Computed values

When the gas-phase dissociative ionization e⁻ + BaMe → Ba⁺ + CH3 + 2 e⁻ is calculated with ωB97M-V//ωB97X-D3(BJ) (remark: not checked against measurements), the thermochemical reaction threshold ΔE(0 K) is 6.96 eV.